Simulation summary

| Formula | Space group | Case | Functional | Electron effective mass [m_0] |
|---|---|---|---|---|
| CuGaO6Si2 | R3, no. 146 | +2% (0001) biaxial strain | DFT-LDA | 0.37 |